DFT results

r²SCAN-D4//ωB97X-D3(BJ) run on the gas-phase dissociative ionization e⁻ + VO(OEt)3 → VO(OEt)2 + OEt⁺ (rearranged) + 2 e⁻ (remark: not checked against measurements) finished: thermochemical onset at 0 K = 10.21 eV
RPBE//r²SCAN+rVV10 run on β-phase ZrF₄(100) with a single added ZrF₄ unit, reaction Zr(tfac)2* + 2 F* → ZrF2(tfac)2(g) (tfac = trifluoroacetylacetonate) at the added Zr atom (originally bonded to 6 F), A = 1.54 nm² per surface cell (remark: not checked against measurements) finished: energy required for desorption of the etch product = -0.32 eV
LC-ωPBE-D3(BJ)/SMD//B3LYP-D4 run on aqueous-phase attack of the HF₂⁻ ion that cleaves the Si–N bond of Si(NH₂)₂(OH)-NHSiH₃ (a cluster representing silicon nitride), 2 additional explicit H₂O, etchant at 1 mol L⁻¹, associative reaction path (remark: this method missed its lab check) finished: free energy of adduct intermediate IM3 with respect to the isolated reactants at 25 °C = 35.8 kJ mol⁻¹, G_rel of TS4 (Si-N scission, H transfer, T = 25 °C, isolated reactants as zero) = 50.8 kJ mol⁻¹, relative Gibbs energy of the post-reaction complex (25 °C, separated reactants as zero) = -38.8 kJ mol⁻¹
rev-vdW-DF2 run on H₂O* → OH* + H* on Mo(110) already carrying 12.5 × 10¹⁴ CO/cm², lateral cell area: 1.12 nm² (remark: not checked against measurements) finished: ΔE of reaction with adsorbates at infinite separation = -0.99 eV
rev-vdW-DF2//r²SCAN+rVV10 run on initially clean GaAs(110) with 8.9 adsorbed HBr molecules per nm², reaction HBr(g) → HBr(surface, split or whole), A = 1.35 nm² per surface cell (remark: r2SCAN+rVV10 missed its lab check on metals; a rebuilt layer, which a real surface needn't reach) finished: mean energy of reaction for building up this coverage from zero = -0.94 eV, average reaction energy from 6.7 per nm² to this coverage = -0.71 eV
r²SCAN+rVV10//rev-vdW-DF2 run on the reaction CH3CH2I* → CH3CHI* + H* on Rh(111) precovered with 9.9 F per nm², 1.01 nm² cell (remark: the same calculation in rev-vdW-DF2 missed its lab check on clean surfaces' barriers; an adsorbed state may be short-lived; the slab's lower magnetic state isn't used) finished: reverse barrier referenced to the products adsorbed separately = 0.56 eV
transition-state theory on RPBE//r²SCAN+rVV10 run on otherwise H-covered AlN(0001), reaction InCH3(g) + NH2* → NH(InH(CH3))* (insertion in a surface bond) at a surface Al atom, H on three top atoms in four, a neighbouring Al bears H, 1.00 nm² cell (remark: not checked against measurements; a higher saddle may lie on the way; a lower path may exist; the path was followed in a higher electronic state; the surface rearranged as it relaxed) finished: log10 r (r in s⁻¹ per free site), from the gas phase at 1 Torr and 1100 °C = -1.9, log10 r (r in s⁻¹ per free site), from the gas phase at 1 Torr and 1350 °C = -1.2, log10 r (r in s⁻¹ per free site), from the gas phase at 1 Torr and 1600 °C = -0.6, log10 k (s⁻¹) for barrier crossing from the adsorbed state, 1100 °C = 2.9, log10 k (s⁻¹) for barrier crossing from the adsorbed state, 1350 °C = 4.5, log10 k (s⁻¹) for barrier crossing from the adsorbed state, 1600 °C = 5.7
RPBE at r²SCAN's lattice run on zinc-blende AlAs (F-43m), C on As's site next to Si on Al's site, charge 0, C3v symmetry, local vibrational mode: the 3rd highest of 5 found about its light atoms, mostly of atoms other than the defect's Si and C, 2-fold degenerate, in a phonon gap (remark: its lab check passed, but had no case like this; further local modes may be missing) finished: harmonic vibrational frequency (64-site supercell, single k-point) = 291 cm^-1
HSE06 on r²SCAN+rVV10 geometries run on (Li, P)-codoped w-AlN with Li on 16.7% and P on 16.7% of cation sites, zero stress, one Al₃₂Li₈P₈N₄₈ SQS supercell, best unconstrained minimum-energy path found for switching 48 f.u. (remark: not checked against measurements; the saddle is unconfirmed; may be too low) finished: energy barrier for polarization reversal = 44.5 meV per formula unit
rev-vdW-DF2 with HSE06 band edges run on ordered Ga₀.₂₅Al₀.₇₅P (P-43m, cubic), hafnium incorporated on the aluminum sublattice, ordered compound, μi set to the pure elements (remark: not checked against measurements) finished: formation energy (EF = Eg/2) = 0.98 eV, favored charge state for the Fermi level at the gap center = 1 e
r²SCAN on r²SCAN+rVV10 geometries run on amorphous Ta₂O₅ with 4.7 OH groups/nm², surface O atom (bonded to 2 H and Ta; donating an H bond to Cl, donating an H bond to O; 1.1 Å below the adsorbate-free surface's top heavy atom) beside reacted SiMe3Cl (split into C3H9Si (on O) and Cl (with no bond to the surface)), θ = 0.79 nm⁻² (remark: one small patch, and a learned potential made the glass; the surface is metastable, as it has a lower form; other products may be lower) finished: O Bader charge (ground state) = -1.36 e, q_Bader(O) with the core hole (hole charge included) = -0.86 e
r²SCAN+rVV10 run on cubic zinc-blende AlN with 8.33% of the cations substituted by Li and 8.33% by V, relaxed lattice parameters and positions (zero stress), one Al₄₀Li₄V₄N₄₈ SQS, no configurational averaging (remark: an electronic state is unsure) finished: effective coordination number around N = 3.8, mean N bond length = 1.885 angstrom